{"compound": "reaction AlH2(acac)* → AlH(acac)* + H* on Al/Sc-terminated Al3Sc(111)", "system": "acac: acetylacetonate", "method": "RPBE//rev-vdW-DF2", "remark": "the reactant is unbound in this method, so this means little", "activation barrier from the adsorbed reactant [eV]": 0.05}
{"compound": "RP-type layered perovskite Sr5Ti4O13", "system": "(001) film at +1% biaxial strain, space group Cmc21", "method": "r2SCAN+rVV10", "remark": "not checked against measurements; its symmetry isn't settled", "mean bond length of Sr [Å]": 2.722, "shortest bond of Sr [Å]": 2.467, "effective coordination number of Sr": 10.6, "largest displacement of Sr from its ideal site [Å]": 0.07, "mean bond length of Ti [Å]": 1.954, "shortest bond of Ti [Å]": 1.902}
{"compound": "bare Ru(0001) compared with AlN(0001) (0.75 ML NH2 and 0.25 ML NH3 on the top-layer Al sites)", "system": "initial uptake of RuO4 with no inhibitor, precursor at 10 Pa", "method": "transition-state theory on r2SCAN+rVV10 (no better than guessing on published processes)", "remark": "this method missed its lab check on sticking probabilities; first steps on ideal surfaces, not a film's selectivity; the limits are for a further step that takes 1 s or no time; this approach missed its lab check on selectivity; uptake on Ru(0001) may be too high", "lower limit of log10 of the uptake rate on Ru(0001) over that on AlN (150 °C)": 22.4, "lower limit of log10 of the uptake rate on Ru(0001) over that on AlN (250 °C)": 18.8, "lower limit of log10 of the uptake rate on Ru(0001) over that on AlN (350 °C)": 16.3, "upper limit of log10 of the uptake rate on Ru(0001) over that on AlN (150 °C)": 28.8, "upper limit of log10 of the uptake rate on Ru(0001) over that on AlN (250 °C)": 26.6, "upper limit of log10 of the uptake rate on Ru(0001) over that on AlN (350 °C)": 25.1}
{"compound": "gaseous PCl2(NEtMe)", "system": "name: dichloro(ethylmethylamino)phosphine", "method": "ωB97M-V//ωB97X-D3(BJ)", "remark": "the ion is at best metastable", "change in the cation's energy on relaxing from the neutral's geometry [eV]": -0.70}